{"compound": "Pd2Al3", "space_group": "P-3m1", "system": "free-standing 0.64 nm diameter [10-10] nanowire, 15 atoms per repeat, as Al9Pd6, 300 K, current along the wire", "method": "r²SCAN", "remark": "not checked against measurements; partly reconstructed from the ideal cut", "ballistic conductance (Fermi level shifted by -0.2 eV) [G₀]": 3.72, "ballistic conductance (Fermi level shifted by -0.1 eV) [G₀]": 3.76, "ballistic conductance (Fermi level shifted by +0.1 eV) [G₀]": 2.87, "ballistic conductance (Fermi level shifted by +0.2 eV) [G₀]": 1.96}
{"compound": "TaAs (tantalum monoarsenide)", "space_group": "I4₁md", "system": "freestanding [100]-oriented nanowire, 1.86 nm in diameter,, 54 atoms per unit cell, composition Ta₂₇As₂₇, T = 300 K, transport along the wire axis", "method": "r²SCAN", "remark": "not checked against measurements; partly reconstructed from the ideal cut; magnetic here, unlike the bulk, perhaps spuriously", "ballistic conductance (Fermi level shifted by -0.2 eV) [G₀]": 7.50, "ballistic conductance (Fermi level shifted by -0.1 eV) [G₀]": 6.56, "ballistic conductance (Fermi level shifted by +0.1 eV) [G₀]": 5.61, "ballistic conductance (Fermi level shifted by +0.2 eV) [G₀]": 7.44}
{"compound": "Al₃Ir", "space_group": "P6₃/mmc", "system": "freestanding [101̄0]-oriented nanowire, 0.56 nm in diameter,, 12 atoms per unit cell, composition Al₉Ir₃, T = 300 K, transport along the wire axis", "method": "PBEsol + non-self-consistent spin-orbit coupling on rescaled r2SCAN geometries", "remark": "not checked against measurements; partly reconstructed from the ideal cut; gapped, so only thermal carriers conduct and the value is very unsure", "ballistic conductance [G₀]": 0.387, "ballistic conductance per cross-sectional area [×10¹⁵ S/m²]": 0.121, "ratio to the bulk's ballistic conductance per area": 0.464, "ratio to the bulk's conductivity (at the same constant relaxation time)": 0.0964}
{"compound": "PdSi (palladium monosilicide)", "space_group": "Pnma", "system": "freestanding [100]-oriented nanowire, 0.97 nm in diameter,, 28 atoms per unit cell, composition Pd₁₄Si₁₄, T = 300 K, transport along the wire axis", "method": "PBEsol + non-self-consistent spin-orbit coupling on rescaled r2SCAN geometries", "remark": "not checked against measurements; partly reconstructed from the ideal cut", "ballistic conductance (Fermi level shifted by -0.2 eV) [G₀]": 2.31, "ballistic conductance (Fermi level shifted by -0.1 eV) [G₀]": 3.42, "ballistic conductance (Fermi level shifted by +0.1 eV) [G₀]": 3.04, "ballistic conductance (Fermi level shifted by +0.2 eV) [G₀]": 3.95}
{"compound": "Al₃Hf", "space_group": "I4/mmm", "system": "freestanding [001]-oriented nanowire, 0.77 nm in diameter,, D0₂₂ structure, 24 atoms per repeat, Al₁₈Hf₆, 300 K, current along the wire axis", "method": "RPBE on rescaled r2SCAN geometries", "remark": "not checked against measurements; partly reconstructed from the ideal cut; functionals differ widely on its moments; its moments gain little, and may vanish with more k-points; very sensitive to the Fermi level", "ballistic conductance (Fermi level shifted by -0.2 eV) [G₀]": 1.89, "ballistic conductance (Fermi level shifted by -0.1 eV) [G₀]": 2.04, "ballistic conductance (Fermi level shifted by +0.1 eV) [G₀]": 1.13, "ballistic conductance (Fermi level shifted by +0.2 eV) [G₀]": 1.25}
{"compound": "Mo3Al", "space_group": "Pm-3n", "system": "free-standing 0.81 nm diameter [110] nanowire, 24 atoms per repeat, as Al6Mo18, 300 K, current along the wire", "method": "PBEsol + non-self-consistent spin-orbit coupling on rescaled r2SCAN geometries", "remark": "not checked against measurements; functionals differ widely on its moments; its moments gain little, and may vanish with more k-points", "ballistic conductance [G₀]": 2.04, "ballistic conductance per cross-sectional area [×10¹⁵ S/m²]": 0.308, "ratio to the bulk's ballistic conductance per area": 0.639, "ratio to the bulk's conductivity (at the same constant relaxation time)": 0.143}
{"compound": "IrSi (iridium monosilicide)", "space_group": "Pnma", "system": "freestanding [010]-oriented nanowire, 1.33 nm in diameter,, 32 atoms per unit cell, composition Ir₁₆Si₁₆, T = 300 K, transport along the wire axis", "method": "PBEsol on rescaled r2SCAN geometries", "remark": "not checked against measurements", "ballistic conductance [G₀]": 11.5, "ballistic conductance per cross-sectional area [×10¹⁵ S/m²]": 0.643, "ratio to the bulk's ballistic conductance per area": 0.927, "ratio to the bulk's conductivity (at the same constant relaxation time)": 0.601}
{"compound": "OsAl", "space_group": "Pm3̄m", "system": "freestanding [110]-oriented nanowire, 0.57 nm in diameter,, 8 atoms per unit cell, composition Al₄Os₄, T = 300 K, transport along the wire axis", "method": "PBEsol + non-self-consistent spin-orbit coupling on rescaled r2SCAN geometries", "remark": "not checked against measurements; partly reconstructed from the ideal cut; very sensitive to the Fermi level", "ballistic conductance [G₀]": 1.03, "ballistic conductance per cross-sectional area [×10¹⁵ S/m²]": 0.314, "ratio to the bulk's ballistic conductance per area": 0.251, "ratio to the bulk's conductivity (at the same constant relaxation time)": 0.197}
{"compound": "ZrSi₂ (zirconium disilicide)", "space_group": "Cmcm", "system": "freestanding [001]-oriented nanowire, 1.32 nm in diameter,, 30 atoms per unit cell, composition Zr₁₀Si₂₀, T = 300 K, transport along the wire axis", "method": "RPBE on rescaled r2SCAN geometries", "remark": "not checked against measurements", "ballistic conductance [G₀]": 4.44, "ballistic conductance per cross-sectional area [×10¹⁵ S/m²]": 0.248, "ratio to the bulk's ballistic conductance per area": 0.651, "ratio to the bulk's conductivity (at the same constant relaxation time)": 0.400}
{"compound": "TaSi2", "space_group": "P6222", "system": "free-standing 1 nm diameter [0001] nanowire, 36 atoms per repeat, as Ta12Si24, 300 K, current along the wire", "method": "PBEsol + non-self-consistent spin-orbit coupling on rescaled r2SCAN geometries", "remark": "not checked against measurements; partly reconstructed from the ideal cut", "ballistic conductance [G₀]": 1.91, "ballistic conductance per cross-sectional area [×10¹⁵ S/m²]": 0.187, "ratio to the bulk's ballistic conductance per area": 0.556, "ratio to the bulk's conductivity (at the same constant relaxation time)": 0.167}
{"compound": "TaC (tantalum(IV) carbide)", "space_group": "Fm3̄m", "system": "freestanding [100]-oriented nanowire, 0.76 nm in diameter,, 18 atoms per unit cell, composition Ta₉C₉, T = 300 K, transport along the wire axis", "method": "PBEsol + non-self-consistent spin-orbit coupling on rescaled r2SCAN geometries", "remark": "not checked against measurements", "ballistic conductance [G₀]": 5.00, "ballistic conductance per cross-sectional area [×10¹⁵ S/m²]": 0.872, "ratio to the bulk's ballistic conductance per area": 0.920, "ratio to the bulk's conductivity (at the same constant relaxation time)": 0.738}
{"compound": "Ir (iridium)", "space_group": "Fm3̄m", "system": "freestanding [111]-oriented nanowire, 1.52 nm in diameter,, 85 atoms per unit cell, T = 300 K, transport along the wire axis", "method": "RPBE on rescaled r2SCAN geometries", "remark": "not checked against measurements", "ballistic conductance [G₀]": 11.0, "ballistic conductance per cross-sectional area [×10¹⁵ S/m²]": 0.461, "ratio to the bulk's ballistic conductance per area": 0.246, "ratio to the bulk's conductivity (at the same constant relaxation time)": 0.0489}
{"compound": "Ti", "space_group": "P63/mmc", "system": "free-standing 0.79 nm diameter [0001] nanowire, 13 atoms per repeat, 300 K, current along the wire", "method": "r²SCAN", "remark": "not checked against measurements; partly reconstructed from the ideal cut; a lower magnetic state may have been missed; magnetic here, unlike the bulk, perhaps spuriously", "ballistic conductance (Fermi level shifted by -0.2 eV) [G₀]": 2.97, "ballistic conductance (Fermi level shifted by -0.1 eV) [G₀]": 2.99, "ballistic conductance (Fermi level shifted by +0.1 eV) [G₀]": 1.91, "ballistic conductance (Fermi level shifted by +0.2 eV) [G₀]": 2.54}
{"compound": "Ni (nickel)", "space_group": "Fm3̄m", "system": "freestanding [100]-oriented nanowire, 0.48 nm in diameter,, 6 atoms per unit cell, T = 300 K, transport along the wire axis", "method": "PBEsol", "remark": "not checked against measurements", "ballistic conductance (Fermi level shifted by -0.2 eV) [G₀]": 3.94, "ballistic conductance (Fermi level shifted by -0.1 eV) [G₀]": 3.15, "ballistic conductance (Fermi level shifted by +0.1 eV) [G₀]": 4.23, "ballistic conductance (Fermi level shifted by +0.2 eV) [G₀]": 4.26}
{"compound": "TiAl (titanium monoaluminide)", "space_group": "P4/mmm", "system": "freestanding [110]-oriented nanowire, 1.14 nm in diameter,, hkl of the 4-atom cell, Al₉Ti₉ repeat unit (18 atoms), 300 K, longitudinal conduction", "method": "PBEsol on rescaled r2SCAN geometries", "remark": "not checked against measurements", "ballistic conductance [G₀]": 7.78, "ballistic conductance per cross-sectional area [×10¹⁵ S/m²]": 0.593, "ratio to the bulk's ballistic conductance per area": 0.668, "ratio to the bulk's conductivity (at the same constant relaxation time)": 0.384, "share of the ballistic conductance in the majority spin channel [%]": 49}
{"compound": "Al₂Sc", "space_group": "Fd3̄m", "system": "freestanding [110]-oriented nanowire, 0.62 nm in diameter,, 9 atoms per unit cell, composition Al₆Sc₃, T = 300 K, transport along the wire axis", "method": "PBEsol on rescaled r2SCAN geometries", "remark": "not checked against measurements; functionals differ widely on its moments", "ballistic conductance (Fermi level shifted by -0.2 eV) [G₀]": 2.40, "ballistic conductance (Fermi level shifted by -0.1 eV) [G₀]": 3.02, "ballistic conductance (Fermi level shifted by +0.1 eV) [G₀]": 1.59, "ballistic conductance (Fermi level shifted by +0.2 eV) [G₀]": 0.696}